Computed values

Compound; Symmetry; System; Theory; Remark; Result
AgLaRu2Ge2; P4mm; -; DFT-HSE06; -; calculated Eg 0.0 eV
Ti2Au3; C2/m, #12; -; DFT (LDA); doubtful: it includes the strain energy of another functional's geometry; E_form -0.4 eV atom⁻¹
BaSF; C2/m; -; PET-MAD-S 1.6 (machine-learned potential); -; E_form -3.0 eV atom⁻¹
Mg6La4AgAu; Fmm2, #42; -; AM05; -; electronic density of states near the Fermi level (within about 0.4 eV) 0.817 states/eV per atom
Ga3AlP3N; Pm, #6; -; DFT-HSE06; -; E_form -0.5 eV atom⁻¹
La3YBi4; Cmmm; -; vdW-DF2; -; volume per atom 39 Å³ per atom
Ba2HFCl2; P-4m2, #115; -; HSE12; -; volume per atom 23 Å³ per atom
Cd3ZnSe3Te; Pm, #6; biaxial ε∥ = -2.4%, (010) plane; DFT-r2SCAN; -; volume per atom 28 Å³ per atom